First-principles data

According to r2SCAN+rVV10, HfGe4Bi5 [Pmm2] has an enthalpy of formation of 0.03 eV per atom.

According to r2SCAN meta-GGA, HgSeS3 [P31] has a net magnetization of 0.00 μB per atom.